Computed values

At the r2SCAN level, the magnesium hafnium oxide Mg₆HfO₈ (space group Fm3̄m) (T = 300 K) shows a cubic forces at classical thermal displacements percent of harmonic of 14, a four phonon percent of heat carrying phonons scattering of 5 and a tunnelling percent of conductivity of 7. At the r2SCAN+SOC level, conduction electrons in Ba₂GeS₄ (space group Pnma) shows a Seebeck coefficient at 300 K (doping 1e+18 per cm³) of -492 μV/K, a Seebeck coefficient at 300 K (doping 1e+19 per cm³) of -298 μV/K, a Seebeck coefficient at 300 K (doping 1e+20 per cm³) of -131 μV/K and a Seebeck coefficient at 300 K (doping 1e+21 per cm³) of -31 μV/K. According to r2SCAN, CaO₄Se (space group Cmce) has a nearest neighbours (Se–O) of 1.64 Å and a nearest neighbours (Ca–O) of 2.37 Å. According to r2SCAN, the scandium titanium oxide Sc₂TiO₅ (space group Cmc2₁) has an isochoric specific heat at 298 K of 0.680 J/(g K). According to r2SCAN+SOC, free holes in barium strontium arsenide BaSr₂As₄ (space group Fdd2) (remark: The undoped crystal's own electrons and holes change the coefficient by 10 μV/K or more up to 10¹⁸ per cm³ at 600 K and up to 10¹⁹ at 900 K, and the second set's often at heavier doping and lower temperature too. Those values, of which some even have their sign reversed, hang on the gap, and on giving electrons and holes the same relaxation time. r2SCAN usually makes a gap too narrow. HSE06 gives these bands a gap of 1.11 eV) has a Seebeck coefficient at 600 K (doping 1e+18 per cm³) of 687 μV/K, a Seebeck coefficient at 600 K (doping 1e+19 per cm³) of 527 μV/K, a Seebeck coefficient at 600 K (doping 1e+20 per cm³) of 330 μV/K and a Seebeck coefficient at 600 K (doping 1e+21 per cm³) of 139 μV/K. According to r2SCAN and r2SCAN+rVV10, AsBa₄BiO (space group I4mm) has a refractive indices for light polarised (across c) of 2.885 and a refractive indices for light polarised (along c) of 2.804. According to r2SCAN, AsAuO₄ (space group C2/c) has a mean on site force constant (Au) of 494 N/m, a mean on site force constant (As) of 711 N/m and a mean on site force constant (O) of 283 N/m. At the r2SCAN level, Ca3N2 (space group R-3c) shows a rms displacement along one axis at 0 K (Ca) of 0.049 Å and a rms displacement along one axis at 0 K (N) of 0.062 Å.